First-principles data

[r²SCAN] TiSi2 (space group Cmcm), free-standing 0.78 nm diameter [100] nanowire, 12 atoms per repeat, as Ti4Si8, 300 K, current along the wire (remark: not checked against measurements; magnetic here, unlike the bulk, perhaps spuriously): ballistic conductance = 2.70 G₀, ballistic conductance per cross-sectional area = 0.433 ×10¹⁵ S/m², ratio to the bulk's ballistic conductance per area = 1.20, ratio to the bulk's conductivity (at the same constant relaxation time) = 0.922, share of the ballistic conductance in the majority spin channel = 42 %
[PBEsol on rescaled r2SCAN geometries] ZrSi2 (space group Cmcm), free-standing 0.42 nm diameter [001] nanowire, 3 atoms per repeat, as ZrSi2, 300 K, current along the wire (remark: not checked against measurements; another spin state competes): ballistic conductance = 1.88 G₀, ballistic conductance per cross-sectional area = 1.08 ×10¹⁵ S/m², ratio to the bulk's ballistic conductance per area = 2.86, ratio to the bulk's conductivity (at the same constant relaxation time) = 1.77, share of the ballistic conductance in the majority spin channel = 73 %
[PBEsol + non-self-consistent spin-orbit coupling on rescaled r2SCAN geometries] trigonal Al3Pt2 (space group P-3m1), freestanding 0.58-nm-diameter nanowire oriented along the [2-1-10] direction, 7 atoms per repeat, as Al4Pt3, 300 K, current along the wire (remark: not checked against measurements; functionals differ widely on its moments): ballistic conductance (Fermi level shifted by -0.2 eV) = 2.43 G₀, ballistic conductance (Fermi level shifted by -0.1 eV) = 3.42 G₀, ballistic conductance (Fermi level shifted by +0.1 eV) = 3.53 G₀, ballistic conductance (Fermi level shifted by +0.2 eV) = 3.96 G₀
[r²SCAN] tetragonal Al3Ru2 (space group I4/mmm), freestanding 0.75-nm-diameter nanowire oriented along the [100] direction, 10 atoms per repeat, as Al6Ru4, 300 K, current along the wire (remark: not checked against measurements; magnetic here, unlike the bulk, perhaps spuriously; functionals differ widely on its moments; another spin state competes): ballistic conductance (Fermi level shifted by -0.2 eV) = 4.24 G₀, ballistic conductance (Fermi level shifted by -0.1 eV) = 4.85 G₀, ballistic conductance (Fermi level shifted by +0.1 eV) = 4.60 G₀, ballistic conductance (Fermi level shifted by +0.2 eV) = 4.66 G₀